Computed values

ligand dissociation Rh(CH3C(O)CHC(CH2)O)(C2H4)2* → Rh(C2H4)2* + CH3C(O)CHC(CH2)O* on the (100) facet of Rh
functional: optB88-vdW//rev-vdW-DF2
remark: this method puts whole depositions too far uphill
reaction energy for separately adsorbed reactants and products: -0.59 eV

reaction Ni(tmeda)* → Ni(CH3N(CH3)CH2CHN(CH3)CH3)* + H* on Ni/Si-terminated NiSi(010) (axes b < a < c), tmeda: tetramethylethylenediamine
functional: RPBE//rev-vdW-DF2
remark: this method puts whole depositions too far uphill
reaction energy for separately adsorbed reactants and products: -0.34 eV

otherwise H-covered Ge(001) with a (2×1) reconstruction, reaction Br* + H* → HBr(g) (recombinative desorption) at neighbouring atoms of two dimers in one row (Ge-Br and Sn-H), surface supercell of 2.56 nm²
functional: HSE06-D3(BJ)//r2SCAN+rVV10 with a ωB97M-V cluster correction
remark: not checked against measurements
E_rxn to fully separated products: 2.26 eV
energy change of reaction up to the adsorbed products: 1.83 eV
energy of desorption of the gaseous product: 0.43 eV

step in which adsorbed Hf(CH3)2 and adsorbed H react to give adsorbed Hf(CH3) and adsorbed CH4 on Hf/N-terminated HfN(100)
functional: RPBE//rev-vdW-DF2
remark: this method puts whole depositions too far uphill
reaction energy for separately adsorbed reactants and products: 0.97 eV

a-GeSe, reaction Ge-Ge + H2S → Ge-SH + H-Ge of one molecule with one Ge-Ge bond, one typical site, d(Ge–Ge) = 2.72 Å, attacked Ge bound to 2 Se + 1 Ge, leaving Ge to 2 Se + 2 Ge, ∠(attacked–leaving–neighbor) = 114°, 115°, 127°
functional: r2SCAN on r2SCAN+rVV10 geometries
remark: the same calculation in r2SCAN+rVV10 missed its lab check on reaction energies; a learned potential made the glass; other bonds change too; includes a lasting rearrangement of the glass
energy of reaction from the separated gas molecule and glass, negative when energetically favored: 0.90 eV

step in which adsorbed IrF6 and adsorbed H react to give adsorbed IrF5 and adsorbed HF on Ir(100)
functional: r2SCAN+rVV10//rev-vdW-DF2
remark: this method puts whole depositions too far uphill
reaction energy for separately adsorbed reactants and products: -0.94 eV

Si(100)-(2×1) passivated with one Cl per dimer atom (two per dimer), etch step (*Ge)SiCl3 + *Si-Cl → *Ge-*Si + SiCl4(g), where the two that stay were already bonded before the step (SiCl4 leaving, with a neighbour's Cl; once the site has reacted with 2 Cl2; Ge in place of two of the site's Si neighbours), cell area 1.18 nm²
functional: HSE06-D3(BJ)//r2SCAN+rVV10
remark: not checked against measurements; includes the strain of a crowded layer; the atom is taken from another neighbour than the equation's
reaction energy to separated products at the most favorable site found: -1.21 eV

hydroxylated monoclinic HfO2(-111), with 2.3 terminal OH and 2.3 bridging OH per nm², reaction O-H* + O-Hf(OtBu)3* → (O)2Hf(OtBu)2* + tBuOH (later ligand exchange; following O-H* + Hf(OtBu)4 → O-Hf(OtBu)3* + tBuOH; the grafted Hf is bonded to two O of the surface), 1.31 nm² cell
functional: HSE06-D3(BJ)//r2SCAN+rVV10
remark: not checked against measurements; may be largely strain; other bonds change too
E_rxn to fully separated products: 2.19 eV
energy of desorption of the gaseous product: 0.93 eV

the reaction Al(CH3CH(CH2)CH3)2(iPr-amd)* → Al(CH3CH(CH2)CH3)2* + iPr-amd* on Al/Cu-terminated θ-CuAl2(101), iPr-amd: N,N'-diisopropylacetamidinate
functional: rev-vdW-DF2
remark: this method puts whole depositions too far uphill
reaction energy for separately adsorbed reactants and products: -0.18 eV

CH3NC(CH3)N(ads) → CH3NC(CH2)N(ads) + H(ads) on Al-terminated NiAl(100)
functional: RPBE//rev-vdW-DF2
remark: not checked against measurements
reaction energy for separately adsorbed reactants and products: -0.34 eV

α-AlF3(01-12) with a single AlF3 ad-unit, ligand transfer F* + Al(NMe2)3 → NMe2* + AlF(NMe2)2, which hands NMe2 to the added Al atom (originally bonded to 5 F), cell area 1.92 nm²
functional: r2SCAN+rVV10
remark: not checked against measurements; the product has a lower form
ΔE_rxn from the most strongly bound state found to the separated products: 3.11 eV

COH(ads) → CO(ads) + H(ads) on RuAl(110) with mixed Al/Ru termination
functional: optB88-vdW//rev-vdW-DF2
remark: not checked against measurements
reaction energy for separately adsorbed reactants and products: -1.13 eV